Calculated properties

[scalar-relativistic Hartree-Fock] silicon–germanium neutral-atom pair in isolation, energies in the center-of-mass system, collision at zero impact parameter, lowest state found (remark: not checked against measurements): turning-point distance for a collision energy of 1000 eV = 0.4802 angstrom, turning-point distance for a collision energy of 3000 eV = 0.3187 angstrom
[scalar-relativistic PBE0] iron–nickel neutral-atom pair in isolation, energies in the center-of-mass system, collision at zero impact parameter, lowest state found (remark: not checked against measurements): turning-point distance for a collision energy of 1000 eV = 0.521 angstrom, turning-point distance for a collision energy of 3000 eV = 0.3693 angstrom
[scalar-relativistic ωB97M-V] aluminum–tin neutral-atom pair in isolation, energies in the center-of-mass system, collision at zero impact parameter, lowest state found (remark: not checked against measurements): turning-point distance for a collision energy of 1000 eV = 0.536 angstrom
[scalar-relativistic PBE0] an isolated pair of neutral S and Bi atoms, lowest electronic state found, head-on collision, by centre-of-mass energy (remark: not checked against measurements; lacks spin-orbit coupling, which matters here): turning-point distance for a collision energy of 1 eV = 1.839 angstrom, turning-point distance for a collision energy of 3 eV = 1.770 angstrom, turning-point distance for a collision energy of 10 eV = 1.622 angstrom, turning-point distance for a collision energy of 30 eV = 1.411 angstrom, turning-point distance for a collision energy of 100 eV = 1.122 angstrom
[scalar-relativistic MP2] manganese–tellurium neutral-atom pair in isolation, energies in the center-of-mass system, collision at zero impact parameter, lowest state found (remark: not checked against measurements; less sure, as one determinant describes the pair poorly): turning-point distance for a collision energy of 30 eV = 1.403 angstrom
[scalar-relativistic CCSD(T)] beryllium–magnesium neutral-atom pair in isolation, energies in the center-of-mass system, collision at zero impact parameter, lowest state found (remark: not checked against measurements): turning-point distance for a collision energy of 1 eV = 2.143 angstrom, turning-point distance for a collision energy of 3 eV = 1.799 angstrom, turning-point distance for a collision energy of 100 eV = 0.604 angstrom, turning-point distance for a collision energy of 300 eV = 0.4054 angstrom, turning-point distance for a collision energy of 1000 eV = 0.2193 angstrom, turning-point distance for a collision energy of 3000 eV = 0.117 angstrom
[scalar-relativistic CCSD(T)] nitrogen–magnesium neutral-atom pair in isolation, energies in the center-of-mass system, collision at zero impact parameter, lowest state found (remark: not checked against measurements): turning-point distance for a collision energy of 1 eV = 1.601 angstrom, turning-point distance for a collision energy of 3 eV = 1.454 angstrom, turning-point distance for a collision energy of 30 eV = 0.946 angstrom, turning-point distance for a collision energy of 100 eV = 0.660 angstrom, turning-point distance for a collision energy of 300 eV = 0.4645 angstrom, turning-point distance for a collision energy of 1000 eV = 0.2885 angstrom
[scalar-relativistic r²SCAN] molybdenum–xenon neutral-atom pair in isolation, energies in the center-of-mass system, collision at zero impact parameter, lowest state found (remark: not checked against measurements): turning-point distance for a collision energy of 1 eV = 2.541 angstrom, turning-point distance for a collision energy of 3 eV = 2.242 angstrom, turning-point distance for a collision energy of 10 eV = 1.883 angstrom, turning-point distance for a collision energy of 30 eV = 1.584 angstrom, turning-point distance for a collision energy of 100 eV = 1.264 angstrom, turning-point distance for a collision energy of 300 eV = 0.980 angstrom
[scalar-relativistic r²SCAN] bromine–hafnium neutral-atom pair in isolation, energies in the center-of-mass system, collision at zero impact parameter, lowest state found (remark: not checked against measurements): turning-point distance for a collision energy of 300 eV = 0.912 angstrom, turning-point distance for a collision energy of 1000 eV = 0.675 angstrom, turning-point distance for a collision energy of 3000 eV = 0.4987 angstrom
[scalar-relativistic PBE0] technetium–iodine neutral-atom pair in isolation, energies in the center-of-mass system, collision at zero impact parameter, lowest state found (remark: not checked against measurements): turning-point distance for a collision energy of 1 eV = 1.987 angstrom, turning-point distance for a collision energy of 3 eV = 1.906 angstrom, turning-point distance for a collision energy of 10 eV = 1.740 angstrom, turning-point distance for a collision energy of 30 eV = 1.523 angstrom, turning-point distance for a collision energy of 100 eV = 1.238 angstrom, turning-point distance for a collision energy of 300 eV = 0.972 angstrom
[scalar-relativistic LDA] an isolated pair of neutral Si and Hf atoms, lowest electronic state found, head-on collision, by centre-of-mass energy (remark: not checked against measurements): turning-point distance for a collision energy of 300 eV = 0.787 angstrom, turning-point distance for a collision energy of 1000 eV = 0.557 angstrom, turning-point distance for a collision energy of 3000 eV = 0.3889 angstrom
[scalar-relativistic r²SCAN] boron–palladium neutral-atom pair in isolation, energies in the center-of-mass system, collision at zero impact parameter, lowest state found (remark: not checked against measurements): turning-point distance for a collision energy of 1 eV = 1.311 angstrom, turning-point distance for a collision energy of 3 eV = 1.260 angstrom, turning-point distance for a collision energy of 10 eV = 1.145 angstrom, turning-point distance for a collision energy of 30 eV = 0.987 angstrom, turning-point distance for a collision energy of 100 eV = 0.786 angstrom, turning-point distance for a collision energy of 300 eV = 0.588 angstrom
[scalar-relativistic r²SCAN] an isolated pair of neutral Ne and Ge atoms, lowest electronic state found, head-on collision, by centre-of-mass energy (remark: not checked against measurements): turning-point distance for a collision energy of 1 eV = 1.884 angstrom, turning-point distance for a collision energy of 3 eV = 1.616 angstrom, turning-point distance for a collision energy of 10 eV = 1.333 angstrom, turning-point distance for a collision energy of 30 eV = 1.098 angstrom, turning-point distance for a collision energy of 100 eV = 0.862 angstrom, turning-point distance for a collision energy of 300 eV = 0.644 angstrom
[scalar-relativistic MP2] helium–vanadium neutral-atom pair in isolation, energies in the center-of-mass system, collision at zero impact parameter, lowest state found (remark: not checked against measurements): turning-point distance for a collision energy of 1 eV = 1.539 angstrom, turning-point distance for a collision energy of 3 eV = 1.307 angstrom, turning-point distance for a collision energy of 10 eV = 1.054 angstrom, turning-point distance for a collision energy of 30 eV = 0.805 angstrom, turning-point distance for a collision energy of 100 eV = 0.544 angstrom, turning-point distance for a collision energy of 300 eV = 0.3659 angstrom
[scalar-relativistic r²SCAN] lithium–rhenium neutral-atom pair in isolation, energies in the center-of-mass system, collision at zero impact parameter, lowest state found (remark: not checked against measurements; lacks spin-orbit coupling, which matters here): turning-point distance for a collision energy of 1 eV = 1.791 angstrom, turning-point distance for a collision energy of 3 eV = 1.590 angstrom, turning-point distance for a collision energy of 10 eV = 1.246 angstrom, turning-point distance for a collision energy of 30 eV = 0.990 angstrom, turning-point distance for a collision energy of 100 eV = 0.741 angstrom
[scalar-relativistic LDA] an isolated pair of neutral Co and Zr atoms, lowest electronic state found, head-on collision, by centre-of-mass energy (remark: not checked against measurements): turning-point distance for a collision energy of 1000 eV = 0.593 angstrom, turning-point distance for a collision energy of 3000 eV = 0.4137 angstrom